Simulation summary

| Crystal | Space group | System | Theory | Remark | Result | expt. |
|---|---|---|---|---|---|---|
| Nb2MoNi | P4/mmm | (110) surface, 9.1 Å film | vdW-DF-C09 | - | workfunction 4.27 eV | - |
| CaMgZn$_{2}$Al$_{2}$ | P$\bar{3}$m1 | Hg$_{Zn}$ defect, sublattice concentration 1/12 | vdW-DF2 | doubtful: it includes the strain energy of another functional's geometry | substitution energy E$_{sub}$ -0.28 eV | - |
| AlNbO$_{4}$(010) slab | C2/c | 15.1 Å thick layer | DFT-HSE06 | - | average distance from each atom to its closest neighbor 1.830 Å; film thickness (nucleus to nucleus) 14.46 Å; shortest interatomic distance d$_{min}$ 1.734 Å | - |
| Sc2Bi2Sb2Te9 | - | neutral Te vacancy (site 3 of 9) in a sheet, 30-atom cell | DFT-HSE06 | doubtful | valence band maximum below the vacuum level 4.89 eV | - |
| In$_{2}$BiSbTe$_{4}$ | P2/m | P$_{Te}$ defect (next to 2 Bi, 3 In and 1 Sb), sublattice concentration 1/16 | rev-vdW-DF2 | - | calculated energy gap between occupied and unoccupied states 0.000 eV | - |
| Y2Ag2S2TeSe | P1 | - | r2SCAN+rVV10 | doubtful: it includes the strain energy of another functional's geometry | ΔE$_{mix}$ vs. P21 YAgSSe and P21 YAgSTe 5.046 meV atom⁻¹ | - |
| YIr$_{2}$O$_{6}$ | - | (11$\bar{2}$0)-cut slab, approximately 10 Å thick, indexed in the unit cell of the ordered structure | DFT-PBEsol | not the ground state | unit cell dimension a 4.751 Å; unit-cell parameter b 8.988 Å; average distance from each atom to its closest neighbor 1.965 Å; thickness t measured between outermost atomic centres 9.587 Å | - |
| CaSe$_{2}$O$_{5}$(001) slab | C2/c | 8.0 Å thick layer | DFT-r2SCAN | - | CBM depth below vacuum 2.52 eV | - |
| Zr2MoGe6 | C222 | neutral Mo vacancy, 36-atom cell | DFT-HSE06 | - | DOS within ~0.4 eV of E$_{F}$ 0.288 states/eV per atom | - |
| La$_{2}$Pd$_{3}$AgGe$_{4}$ | P$\bar{4}$m2 | neutral Ge$_{Pd}$ defect (5-fold site), cell size N$_{atoms}$ = 30 | DFT-r2SCAN | - | DOS within ~0.4 eV of E$_{F}$ 0.413 states/eV per atom | - |
| Cd4MgS3Se2 | Cm | - | SevenNet-0 (machine-learned potential) | - | E$_{f}$ -0.77 eV per atom | - |
| SiO$_{2}$ | P6$_{3}$22 | Mg$_{Si}$ defect, sublattice concentration 1/12 | DFT-PBEsol | - | calculated widest DOS gap near the Fermi level E$_{F}$ 5.205 eV; calculated energy gap between occupied and unoccupied states 0.100 eV | undoped SiO2 (quartz, P3121): band gap = 9.0 eV (approximate) |
| Ti$_{2}$NbCo(110) slab | P4/mmm | 4.2 Å thick layer | DFT (LDA) | - | calculated energy gap 0.00 eV | - |
| Hf$_{2}$PbC(11$\bar{2}$0) slab | P6$_{3}$/mmc | 5.0 Å thick layer | r2SCAN+rVV10+SOC | - | workfunction 3.59 eV | - |
| Ti$_{7}$TaC$_{4}$ | R3m | W$_{Ta}$ defect, sublattice concentration 1/4 | DFT-HSE06 | - | DOS within ~0.4 eV of E$_{F}$ 0.402 states/eV per atom | - |
| Au$_{3}$Ag$_{4}$Sn$_{2}$(100) slab | C2/m | 8.9 Å thick layer | DFT-HSE06 | - | workfunction 4.48 eV | - |
| RuCuAl$_{4}$ | I4/mmm | Ag$_{Ru}$ defect, sublattice concentration 1/4 | DFT-HSE06 | - | DOS within ~0.4 eV of E$_{F}$ 0.318 states/eV per atom | - |
| Co$_{2}$Sn$_{13}$ | P$\bar{1}$ | Pb$_{Sn}$ defect (site 1 of 7), sublattice concentration 1/26 | vdW-DF3-opt2 | doubtful: it includes the strain energy of another functional's geometry | substitution energy E$_{sub}$ 0.31 eV | - |
| LaRh$_{3}$In$_{4}$ | Im$\bar{3}$m | - | LDA (VWN) | - | DOS within ~0.4 eV of E$_{F}$ 1.195 states/eV per atom | - |
| Cd3S2Se | Fdd2 | (010) surface, 18.8 Å film | DFT-HSE06 | - | average distance from each atom to its closest neighbor 2.541 Å; film thickness (nucleus to nucleus) 17.26 Å; shortest interatomic distance d$_{min}$ 2.462 Å | - |
| BeHg$_{3}$Te$_{4}$ | I$\bar{4}$2m | Au$_{Hg}$ defect (site 2 of 2), sublattice concentration 1/12 | PET-OMat-S (machine-learned potential) | - | substitution energy E$_{sub}$ 0.31 eV | - |
| SnGe14C | P3m1 | neutral Ge vacancy (site 13 of 14), 48-atom cell, from the pure elements | PET-OMAD-S (machine-learned potential) | - | ΔE$_{f}$ 1.03 eV | - |
| CrRh$_{2}$Sn | I4/mmm | neutral Vac$_{Sn}$ defect, cell size N$_{atoms}$ = 32 | DFT-r2SCAN | - | spin polarization around the Fermi energy -0.92 %; total spin moment m$_{s}$ of the cell 0.114 Bohr magnetons; maximum spin magnetic moment on a single atom 3.165 Bohr magnetons | - |
| La$_{2}$FeIn$_{8}$ | P4/mmm | Ni$_{Fe}$ defect, sublattice concentration 1/4 | DFT-PBEsol | not the ground state; doubtful | substitution energy E$_{sub}$ -1.32 eV | - |
| cubic Y2O3 | Ia-3 | Cd substituting for Y (site 1 of 2), 1 in 16 | DFT-r2SCAN | - | unit cell dimension a 10.61 Å; mean dopant-site bond length (CN = 6) 2.315 Å; ΔV/V (per-atom volumes) -0.064 % | - |
| NbNiAs | Pnma | (001) surface, 7.2 Å film | DFT-r2SCAN | - | surface energy σ 1.84 J/m^2 | - |
| LaLuSc$_{2}$O$_{6}$ | Imm2 | - | HISS | - | calculated widest DOS gap near the Fermi level E$_{F}$ 6.381 eV; calculated energy gap between occupied and unoccupied states 6.381 eV | - |
| KCuTe | P$\bar{6}$m2 | - | SevenNet-l3i5 (machine-learned potential) | - | softest optical mode frequency at q = 0 (negative if unstable) 69.45 cm^-1 | - |
| YAlSi | P31m | - | DFT-r2SCAN | - | DOS within ~0.4 eV of E$_{F}$ 0.376 states/eV per atom | - |
| Li$_{4}$V$_{4}$Os$_{4}$Sn$_{3}$Pb | P$\bar{4}$3m | - | DFT-HSE06 | - | E$_{f}$ -0.23 eV per atom | - |
| TaMnIrRh | I$\bar{4}$m2 | neutral Ir$_{Ta}$ defect, cell size N$_{atoms}$ = 32 | DFT-PBEsol | - | mean outward displacement of first-shell atoms from the defect site -0.047 Å; displacement d$_{max}$ of the most displaced host atom 0.114 Å | - |
| Y$_{4}$ZnAl | - | (101)-cut slab, around 10 angstroms thick, outermost yttrium swapped out for scandium | MS-PBEl | - | workfunction 3.08 eV | - |